According to a collision-limit estimate on CCSD(T)//PBE0-D3(BJ), the gas-phase reaction [Ga(NMe2)]2 → 2 Ga(NMe2) (remark: not checked against measurements) has an upper-limit estimate of log10(k_∞ / s⁻¹) at T = 200 °C of 8.5, an upper-limit estimate of log10(k_∞ / s⁻¹) at T = 300 °C of 10.2 and an upper-limit estimate of log10(k_∞ / s⁻¹) at T = 400 °C of 11.4. At the a collision-limit estimate on r²SCAN-D4//PBE0-D3(BJ) level, the gas-phase reaction Zr(NCO)(NMe2)3 → Zr(NMe2)3 + NCO (remark: not checked against measurements) shows an upper-limit estimate of log10(k_∞ / s⁻¹) at T = 200 °C of -38.0, an upper-limit estimate of log10(k_∞ / s⁻¹) at T = 300 °C of -28.1 and an upper-limit estimate of log10(k_∞ / s⁻¹) at T = 400 °C of -21.1. According to a collision-limit estimate on CCSD(T)//PBE0-D3(BJ), the gas-phase reaction Fe(CO)4(OH2) → Fe(CO)3(OH2) + CO (remark: not checked against measurements; a ground state's spin is unsure; a large T1 diagnostic; the program warned about an electronic state) has an upper-limit estimate of log10(k_∞ / s⁻¹) at T = 200 °C of 6.4, an upper-limit estimate of log10(k_∞ / s⁻¹) at T = 300 °C of 8.6 and an upper-limit estimate of log10(k_∞ / s⁻¹) at T = 400 °C of 10.2. According to a collision-limit estimate on r²SCAN-D4//PBE0-D3(BJ), the gas-phase reaction Si(OH)(OMe)3 → Si(OH)(OMe)2 + OMe (remark: not checked against measurements) has an upper-limit estimate of log10(k_∞ / s⁻¹) at T = 200 °C of -33.5, an upper-limit estimate of log10(k_∞ / s⁻¹) at T = 300 °C of -24.2 and an upper-limit estimate of log10(k_∞ / s⁻¹) at T = 400 °C of -17.7. At the a collision-limit estimate on ωB97M(2)//PBE0-D3(BJ) level, the gas-phase reaction SnCl3(OAc) → SnCl3 + OAc (remark: not checked against measurements) shows an upper-limit estimate of log10(k_∞ / s⁻¹) at T = 200 °C of -20.4, an upper-limit estimate of log10(k_∞ / s⁻¹) at T = 300 °C of -13.4 and an upper-limit estimate of log10(k_∞ / s⁻¹) at T = 400 °C of -8.5. According to a collision-limit estimate on PBE0-D3(BJ), the gas-phase reaction Mo(NtBu)2(OH)2 → Mo(NtBu)2(OH) + OH (remark: not checked against measurements) has an upper-limit estimate of log10(k_∞ / s⁻¹) at T = 200 °C of -27.3, an upper-limit estimate of log10(k_∞ / s⁻¹) at T = 300 °C of -19.2 and an upper-limit estimate of log10(k_∞ / s⁻¹) at T = 400 °C of -13.6. According to a collision-limit estimate on ωB97M-V//PBE0-D3(BJ), the gas-phase reaction Y(mmp)3 → Y(mmp)2 + mmp (mmp: 1-methoxy-2-methyl-2-propoxo) (remark: not checked against measurements; the functionals disagree widely) has an upper-limit estimate of log10(k_∞ / s⁻¹) at T = 200 °C of -40.5, an upper-limit estimate of log10(k_∞ / s⁻¹) at T = 300 °C of -29.7 and an upper-limit estimate of log10(k_∞ / s⁻¹) at T = 400 °C of -22.2. According to a collision-limit estimate on ωB97M-V//PBE0-D3(BJ), the gas-phase reaction Sn(allyl)Cl3 → SnCl3 + allyl (remark: not checked against measurements) has an upper-limit estimate of log10(k_∞ / s⁻¹) at T = 200 °C of -5.3, an upper-limit estimate of log10(k_∞ / s⁻¹) at T = 300 °C of -1.1 and an upper-limit estimate of log10(k_∞ / s⁻¹) at T = 400 °C of 1.8. According to a collision-limit estimate on ωB97M(2)//PBE0-D3(BJ), the gas-phase reaction SeH(OMe) → SeH + OMe (remark: not checked against measurements) has an upper-limit estimate of log10(k_∞ / s⁻¹) at T = 200 °C of -6.8, an upper-limit estimate of log10(k_∞ / s⁻¹) at T = 300 °C of -2.7 and an upper-limit estimate of log10(k_∞ / s⁻¹) at T = 400 °C of 0.2. At the a collision-limit estimate on ωB97M-V//PBE0-D3(BJ) level, the gas-phase reaction AlCl3(OH2) → AlCl3 + H2O (remark: not checked against measurements) shows an upper-limit estimate of log10(k_∞ / s⁻¹) at T = 200 °C of 4.4, an upper-limit estimate of log10(k_∞ / s⁻¹) at T = 300 °C of 6.5 and an upper-limit estimate of log10(k_∞ / s⁻¹) at T = 400 °C of 7.9. At the a collision-limit estimate on ωB97M-V//PBE0-D3(BJ) level, the gas-phase reaction Sc(C5Me5)3 → Sc(C5Me5)2 + C5Me5 (remark: not checked against measurements) shows an upper-limit estimate of log10(k_∞ / s⁻¹) at T = 200 °C of 7.9, an upper-limit estimate of log10(k_∞ / s⁻¹) at T = 300 °C of 10.6 and an upper-limit estimate of log10(k_∞ / s⁻¹) at T = 400 °C of 12.5. According to a collision-limit estimate on PBE0-D3(BJ), the gas-phase reaction SiF3(NHiPr) → SiF3 + NHiPr (remark: not checked against measurements) has an upper-limit estimate of log10(k_∞ / s⁻¹) at T = 200 °C of -30.6, an upper-limit estimate of log10(k_∞ / s⁻¹) at T = 300 °C of -21.8 and an upper-limit estimate of log10(k_∞ / s⁻¹) at T = 400 °C of -15.7.